DFT results

Calculations on an O atom (bonded to 1 In, 1 Ga and 2 Zn; 2.42 Å from the defect) at an O vacancy holding one H (charge -1; as H on metal; the missing O was bonded to 2 Ga and 1 Zn; nearest metals Ga at 1.8 Å, Zn at 2.0 Å, Ga at 2.8 Å, Zn at 3.1 Å and Zn at 3.6 Å) in amorphous InGaZnO4 with a low mass density of 5.24 g cm⁻³ with HSE06 on r²SCAN geometries (remark: such values missed their lab check; a learned potential made the glass; it may ionize in a larger cell; metals trap two of the electrons, and in HSE06 such forms are almost never as stable as charge +1; the sign means little, as η is near 1) yield a ¹⁷O quadrupolar coupling constant C_Q of -1.57 MHz.